Computed values

Q: What does r²SCAN+rVV10 give for the (10-10) surface of Pd2SiY in P63/mmc (7.3 Å film)?
A: The E_vac − E_F is 3.7 eV.